{"compound": "monoclinic Cd₅ZnSeS₃Te₂", "space_group": "Cm", "method": "Stillinger-Weber (force field)", "incompressibility [GPa]": 57}
{"compound": "Ca4I5Cl3", "space_group": "Cm", "method": "rVV10", "incompressibility [GPa]": 16}
{"compound": "CaPb2Br5Cl", "space_group": "Cm", "method": "rVV10", "incompressibility [GPa]": 23}
{"compound": "tetragonal WPt₈", "space_group": "I4/mmm", "method": "GGA-PBEsol", "incompressibility [GPa]": 295}
{"compound": "tetragonal Zr₄NiCu", "space_group": "P4/mmm", "method": "GGA-PBEsol", "incompressibility [GPa]": 124}
{"compound": "tetragonal Ti₄MoCo₃", "space_group": "P4/mmm", "method": "GGA-PBEsol", "incompressibility [GPa]": 190}
{"compound": "orthorhombic RePd₂PtO₆", "space_group": "Cmmm", "method": "HSE", "remark": "doubtful: it relaxed to a cell whose proportions differ from the given one's by over 8%", "incompressibility [GPa]": 210}
{"compound": "cubic MgAuSb", "space_group": "F4̄3m", "method": "GGA-PBEsol", "incompressibility [GPa]": 80}
{"compound": "TaPtCuAl", "space_group": "F-43m", "method": "GGA-PBEsol", "incompressibility [GPa]": 204}
{"compound": "rhombohedral MgSn₃S₂Se₂", "space_group": "R3m", "method": "MACE-MPA-0 (machine-learned potential)", "incompressibility [GPa]": 49}
{"compound": "Na2AcLaSe4", "space_group": "P2/m", "method": "GGA-PBEsol", "incompressibility [GPa]": 34}
{"compound": "monoclinic Ca₂Os₂Si₂C", "space_group": "C2/m", "method": "HSE", "incompressibility [GPa]": 108}
{"compound": "CaMgBiCl", "space_group": "R-3m", "method": "PET-MAD-S 1.6+D3(BJ) (machine-learned potential)", "incompressibility [GPa]": 41}
{"compound": "tetragonal Zr₃Mn₂Pd", "space_group": "P4/mmm", "method": "GGA-PBEsol", "incompressibility [GPa]": 163}
{"compound": "tetragonal Hf₄Ta₄Se₃S", "space_group": "I4mm", "method": "rVV10", "incompressibility [GPa]": 75}
{"compound": "tetragonal Cu₂La₂Sb₂N", "space_group": "I4/mmm", "method": "GGA-PBEsol", "incompressibility [GPa]": 63}
{"compound": "tetragonal Mg₃IrAu₂", "space_group": "P4/mmm", "method": "MACE-MPA-0 (machine-learned potential)", "incompressibility [GPa]": 94}
{"compound": "tetragonal AgFeI₄", "space_group": "I4̄", "method": "AM05", "remark": "not the ground state", "incompressibility [GPa]": 10}
{"compound": "monoclinic YInSc₂Al₂N₆", "space_group": "Cm", "method": "GGA-PBEsol", "incompressibility [GPa]": 201}
{"compound": "monoclinic Cd₂Si₂PSb₃", "space_group": "C2", "method": "SG4", "incompressibility [GPa]": 58}
{"compound": "tetragonal W₂SnP", "space_group": "P4mm", "method": "GGA-PBEsol", "incompressibility [GPa]": 176}
{"compound": "rhombohedral In₂Ga₃NAs₄", "space_group": "R3m", "method": "GGA-PBEsol", "incompressibility [GPa]": 71}
{"compound": "trigonal GaAl₂BN₄", "space_group": "P3m1", "method": "PET-OMAD-S (machine-learned potential)", "incompressibility [GPa]": 214}
{"compound": "Nb2VAl3", "space_group": "C2/m", "method": "HSE", "incompressibility [GPa]": 156}